Calculated properties

[DFT (r2SCAN)] (01-12) LaAlH6 surface (R-3m, no. 166), H-terminated, with 2 H beneath: surface energy per unit area = 0.98 J/m²
[DFT (r2SCAN)] MgAg2Zn (Fm-3m), (110) surface, ending in MgAg2Zn over MgAg2Zn: surface energy per unit area = 0.98 J/m²